First-principles data

Calculations on trigonal RhIr₂Ga₆ [#164] with DFT-r2SCAN yield a bulk modulus B0 of 146 GPa.
Calculations on orthorhombic Zr₆FeZn₅ [#71] with DFT-r2SCAN yield a bulk modulus B0 of 112 GPa.